Calculated properties

ZrIr2CdBi2 (I-42d); r2SCAN+rVV10, with independent particles; film's extinction coefficient k at 248 nm: 2.54; film's refractive index n at 248 nm: 2.52
Ba9Mn7O21 (R-3c); DFT-r2SCAN; bulk modulus: 107 GPa